DFT results

| formula | symmetry | case | theory | remark | defect formation energy [eV] |
|---|---|---|---|---|---|
| Nb6NiCu | I4/mmm | neutral Nb vacancy (next to 2 Cu, 10 Nb and 2 Ni), 32-atom cell, from the pure elements | MACE-MPA-0 (machine-learned potential) | - | 2.25 |
| Cu4InSb | F-43m | neutral Cu-on-In antisite, 24-atom cell, from the pure elements | r²SCAN+rVV10+SOC | doubtful | 0.05 |
| LaCu₁₀In | Pmmm | neutral copper-site vacancy (VCu) (site 1 of 5), pure-element reservoirs, 24-atom supercell | PET-OMat-S (machine-learned potential) | - | 0.61 |
| AgCuAl₃ | I4mm | neutral copper-on-silver antisite (CuAg), pure-element reservoirs, 45-atom supercell | HSE06 | doubtful: it includes the strain energy of another functional's geometry | -0.26 |
| HfSnSe2Te2 | P-3m1 | neutral Sn-on-Hf antisite, 24-atom cell, from the pure elements | rev-vdW-DF2 | doubtful: it includes the strain energy of another functional's geometry | 2.72 |
| TiNb₄TaC₆ | P1 | neutral carbon-site vacancy (VC) (next to 4 Nb and 2 Ti), pure-element reservoirs, 36-atom supercell | LDA | doubtful: it includes the strain energy of another functional's geometry | 0.39 |
| GaGeSb | R-3m | neutral hydrogen interstitial defect (Hᵢ), pure-element reservoirs, 24-atom supercell | PET-OMat-S (machine-learned potential) | - | 0.98 |
| Rh₃Cu | I4/mmm | neutral copper-site vacancy (VCu), 32-site supercell, μ_Cu at the Cu-rich limit | r²SCAN | - | 1.49 |
| ZrIr₅P | P4/mmm | neutral iridium-on-zirconium antisite (IrZr), pure-element reservoirs, 28-atom supercell | r²SCAN+SOC | doubtful: it includes the strain energy of another functional's geometry | 4.24 |
| SrNiH₆ | R-3m | neutral strontium-site vacancy (VSr), pure-element reservoirs, 32-atom supercell | MS0 | doubtful: it includes the strain energy of another functional's geometry | 9.46 |
| CdZn₂Te₃ | C222₁ | neutral cadmium-on-zinc antisite (CdZn) (site 1 of 2), pure-element reservoirs, 24-atom supercell | r²SCAN | - | 0.09 |
| SrMg6Sn2 | P4/mmm | neutral Sr vacancy, 36-atom cell, from the pure elements | r²SCAN | - | 2.90 |
| TiNbSi2As2 | P4mm | neutral Nb-on-Ti antisite, 24-atom cell, from the pure elements | SCAN | doubtful: it includes the strain energy of another functional's geometry | 0.11 |
| elemental selenium | P2₁2₁2₁ | neutral native selenium interstitial (Seᵢ), pure-element reservoirs, 32-atom supercell | PBEsol+D3 | doubtful: it includes the strain energy of another functional's geometry | -0.15 |
| Ag₉Zn₂Al | P4/mmm | neutral zinc-on-silver antisite (ZnAg) (site 2 of 4), pure-element reservoirs, 24-atom supercell | LDA | doubtful: it includes the strain energy of another functional's geometry | 0.16 |
| CaZn | Cmcm | neutral hydrogen interstitial defect (Hᵢ), 24-site supercell, μ_Ca at the Ca-rich limit | LDA | doubtful: it includes the strain energy of another functional's geometry | -0.53 |